Simulation summary

With r2SCAN, we obtain for tetragonal perovskite SrRuO$_{3}$ (I4/mcm) ((110) biaxial strain, ε = +0.5%) a computed band gap of 0.00 eV. Measurements on unstrained SrRuO3 (Pnma) find a band gap of 0 eV (a metal, no gap).